{"formula": "cinnabar-type mercury(II) oxide", "measured": "HgO (phase not stated): refractive index = 2.37 (at 589 nm, lower of two listed values)", "xc": "PBE+D3(BJ)", "frequency of the lowest Γ-point optical mode (negative values denote imaginary frequencies) [cm^-1]": 37.76, "average electronic part of the relative permittivity": 6.172, "direction-averaged n(0)": 2.484}